Calculated properties

harmonic transition-state theory on rev-vdW-DF2 gives the reaction AlCl* → Al* + Cl* on Al/Rh-terminated RhAl(110) precovered with 5.9 Cl per nm² (1.01 nm² surface supercell) (remark: this method missed its lab check on clean surfaces' barriers; an adsorbed state may be short-lived; only an estimate, as no saddle converged) a log10 of the forward rate constant in s⁻¹ (200 °C) of -2.9, a log10 of the forward rate constant in s⁻¹ (300 °C) of -0.2, a log10 of the forward rate constant in s⁻¹ (400 °C) of 1.6 and a log10 of the backward rate constant in s⁻¹ (300 °C, per site at unit coverages) of 11.4.
harmonic transition-state theory on optB88-vdW//rev-vdW-DF2 gives the elementary step *SiHF → *SiF + *H on the Ni/Si-terminated (010) facet of NiSi in the cell setting with b < a < c (remark: the same calculation in rev-vdW-DF2 missed its lab check on barriers) a log10 of the forward rate constant in s⁻¹ (200 °C) of 9.9, a log10 of the forward rate constant in s⁻¹ (300 °C) of 10.5, a log10 of the forward rate constant in s⁻¹ (400 °C) of 11.0 and a log10 of the backward rate constant in s⁻¹ (300 °C, per site at unit coverages) of 7.6.
harmonic transition-state theory on r2SCAN+rVV10//rev-vdW-DF2 predicts that Al(CH₃)₂Cl* → Al(CH₃)Cl* + CH₃* on acac-precovered (2.4 nm⁻²) Al/Ni-terminated NiAl(110) (1.64 nm² cell, acac: acetylacetonate) (remark: the same calculation in rev-vdW-DF2 missed its lab check on clean surfaces' barriers; the saddle has no imaginary mode on a rigid slab; may be too fast, as any rise to the separated fragments isn't counted) has a log10 of the forward rate constant in s⁻¹ (200 °C) of 7.0, a log10 of the forward rate constant in s⁻¹ (300 °C) of 7.9, a log10 of the forward rate constant in s⁻¹ (400 °C) of 8.6 and a log10 of the reaction probability per collision from the gas (300 °C, if the layer doesn't block it) of -0.4.
harmonic transition-state theory on RPBE//rev-vdW-DF2 gives CH₃C(C)CH₃* → CH₃C(C)CH₂* + H* on the Al-terminated D0₂₃ ZrAl₃(110) surface a log10 of the forward rate constant in s⁻¹ (200 °C) of -0.7, a log10 of the forward rate constant in s⁻¹ (300 °C) of 1.6, a log10 of the forward rate constant in s⁻¹ (400 °C) of 3.3 and a log10 of the backward rate constant in s⁻¹ (300 °C, per site at unit coverages) of 4.0.